Calculated properties

Task: estimate the MACE-MPA-0 (machine-learned potential) result for rhombohedral YIn₂GaO₆ (R3, no. 146).
Answer: formation energy -2.2 eV per atom